DFT results

GGA-PBE predicts that trigonal ZrTi2N3 (P-3m1, no. 164) has a D(E) averaged from about 0.2 eV below to about 0.2 eV above E_F of 0.361 states/eV per atom.

GGA-PBE predicts that HfZrGeO6 (P3m1) has a density of 7.681 g/cm3, a mean nearest-neighbour distance of 2.124 Å, a unit-cell parameter a of 3.552 Å, a unit cell dimension c of 8.672 Å and a ⟨d_NN⟩ (Ge site, 8-fold coordination) of 2.118 Å.

PBE+D3(BJ) gives monoclinic MoReTe4 (Cm, no. 8) (+2.25% shear strain between [010] and [100]) a D(E) averaged from about 0.2 eV below to about 0.2 eV above E_F of 0.446 states/eV per atom, an energy relative to the unstrained structure of 0.836 meV atom⁻¹ and a shearing stress (τ) of 0.490 GPa.

PET-MAD-S 1.6 (machine-learned potential) gives trigonal SbGaN2 (P3m1, no. 156) an atomic volume of 16.5 A^3/atom.